Calculated properties

According to r²SCAN, AlZnAuTi (F-43m) has a formation energy per atom of -0.3 eV per atom.